Compound, Space group, System, Functional, Remark, Electron work function [eV]
Zn2InAl2, -, "(100)-oriented film, about 10 Å thick (on the ordered crystal's own axes), with Sn for the outermost In", HSE06, -, 4.43
SrPtIn, P-62m, "(10-10) surface, 13.1 Å film", r2SCAN, -, 2.52
TaRh, P2/m, "(001) surface, 4.5 Å film", PBEsol, -, 4.74
CaAuSb, -, "(10-10) film, about 8 Å thick, with Hg for the outermost Au", N12-SX, doubtful: this k-mesh is coarse for a metal, 4.39
Y2BiTe, R-3m, "(11-20) surface, 10.9 Å film", HSE06, -, 3.13
Zr4C2TeSe, P-6m2, "(11-20) surface, 8.7 Å film", r2SCAN, -, 3.70
Fe4IrAl5, -, "(110) film, about 8 Å thick, with Zn for the outermost Al", HSE12, doubtful, 4.49
LaIrZn, -, "(11-20)-oriented film, about 11 Å thick, with Ru for the outermost Ir", r2SCAN, -, 3.10
Ti3FeRh2, P4/mmm, "(101) surface, 8.4 Å film", HISS, -, 3.45
Mg2Rh2Si, P4/mbm, "(100) surface, 9.1 Å film", LDA, -, 3.94
Hf4PdCu, P4/mmm, "(110) surface, 9.0 Å film", r2SCAN+D3(BJ)-ATM, -, 3.84
Sr2Pd, I4/mcm, "(101) surface, 7.6 Å film", LDA, doubtful: the cell's symmetry or starting geometry may have kept it from a lower structure, 1.80
Pt4Ni5, C2/m, "(110) surface, 13.3 Å film", r2SCAN, -, 4.93
SnHgSe2, R3m, "sheet, 3 layers", LDA, doubtful, 4.61
tetraberyllium boride, P4/nmm, "(100) surface, 8.3 Å film", HISS, -, 4.91
MnCo4Ni4, -, "(100)-oriented film, about 11 Å thick (on the ordered crystal's own axes), with Pd for the outermost Ni", r2SCAN, -, 4.51